DFT results

- hexagonal TiMoN₂ (space group P6₃/mmc), at 16 GPa: DFT-PBEsol average DOS within approximately ±0.2 eV of the Fermi level 0.575 states/eV per atom